Crystal & Space group & Functional & Remark & Magnetic moment [μB per atom] & experiment \\
\hline
trigonal calcium aluminum silicide CaAl$_{2}$Si$_{2}$ & P$\bar{3}$m1, No. 164 & r²SCAN & - & 0.00 & - \\
tetragonal pentalithium aluminate & P$\bar{4}$m2, No. 115 & r²SCAN & - & 0.00 & - \\
Mg9Ni4Al2O16 & P4/mmm & r2SCAN+U & - & 0.00 & - \\
tetragonal potassium cobalt arsenide KCoAs & P4/nmm, No. 129 & r²SCAN & - & 0.00 & - \\
orthorhombic Cs$_{2}$Ba$_{3}$SiCl$_{4}$ & Immm, No. 71 & HSEsol & - & 0.00 & - \\
hexagonal ZrMn$_{6}$Sn$_{2}$Ge$_{2}$As$_{2}$ & P6/mmm, No. 191 & r²SCAN & - & 0.00 & - \\
trigonal TaCBr & P3m1, No. 156 & r2SCAN+rVV10 & - & 0.00 & - \\
monoclinic Ni$_{3}$IrGe$_{3}$Sb & Pm, No. 6 & r²SCAN & - & 0.00 & - \\
TiPtSi & P-62m & r²SCAN & - & 0.00 & - \\
tetragonal LiAsTe$_{2}$ & I4$_{1}$/amd, No. 141 & r2SCAN+rVV10 & - & 0.00 & - \\
W6Co16Si7 & Fm-3m & r²SCAN & - & 0.00 & - \\
YCuOSe & P4/nmm & r²SCAN & - & 0.00 & - \\
tetragonal UCuPO & P4/nmm, No. 129 & r²SCAN & - & 0.00 & - \\
K2P4O11 & C2 & r²SCAN & - & 0.00 & - \\
monoclinic barium nickel antimonide BaNi$_{2}$Sb$_{2}$ & C2/m, No. 12 & r2SCAN+rVV10 & - & 0.00 & - \\
orthorhombic Cs$_{4}$Sb$_{2}$Br$_{3}$Cl$_{9}$ & Amm2, No. 38 & HSEsol & - & 0.00 & - \\
hexagonal LaMg$_{2}$ intermetallic & P6/mmm, No. 191 & r²SCAN & - & 0.00 & - \\
hexagonal lanthanum dialuminide & P6/mmm, No. 191 & GGA-PBEsol & - & 0.00 & - \\
hexagonal SmZn$_{5}$ intermetallic & P6/mmm, No. 191 & GGA-PBE & 4f moments left out & 0.00 & - \\
K2V5O13 & C2 & r2SCAN+U & the magnetic order is undecided & 0.05 & - \\
monoclinic sodium palladium bromide Na$_{2}$PdBr$_{4}$ & P2$_{1}$/c, No. 14 & r2SCAN+rVV10 & - & 0.00 & - \\
rhombohedral barium lanthanum tantalum oxide Ba$_{2}$LaTaO$_{6}$ & R$\bar{3}$, No. 148 & HSE & - & 0.00 & - \\
triclinic TlGa$_{2}$TeCl$_{5}$ & P$\bar{1}$, No. 2 & HSEsol & - & 0.00 & - \\
cubic ThCo$_{4}$Sn intermetallic & F$\bar{4}$3m, No. 216 & r²SCAN & the magnetic order is undecided & 0.99 & - \\
orthorhombic Mn$_{3}$Bi$_{2}$ intermetallic & Ibam, No. 72 & r²SCAN & - & 1.01 & - \\
orthorhombic barium monoferrite & Ima2, No. 46 & r2SCAN+U & - & 0.00 & - \\
hexagonal ordered LiIn$_{0.5}$Ga$_{0.5}$ & P6$_{3}$/mmc, No. 194 & r²SCAN & - & 0.00 & - \\
orthorhombic potassium titanium fluoride KTiF$_{3}$ & Pnma, No. 62 & r2SCAN+U & - & 0.00 & - \\
CuVBr4 & Cmcm & r2SCAN+U+rVV10 & the magnetic order is undecided & 0.33 & - \\
Co2NbGa & Fm-3m & r²SCAN & - & 0.50 & saturation moment per atom 0.347 μB (L2_1) \\
tetragonal zirconium tin telluride ZrSnTe & P4/nmm, No. 129 & r2SCAN+rVV10 & - & 0.00 & - \\
rhombohedral manganese niobate & R3, No. 146 & r2SCAN+U & - & 0.00 & - \\